Simulation summary

ordered Ge0.5Si2.5C (#156), sulfur replacing carbon (next to 4 Si), substituted fraction x = 1/8; LAK (remark: doubtful: the cell, or its vacuum, may be too small for this result); density of states within about 0.4 eV of the Fermi level 0.087 states/eV per atom
Mg2Cu3Ge (#166), arsenic replacing germanium, substituted fraction x = 1/4; DFT-r2SCAN; substitution energy 0.06 eV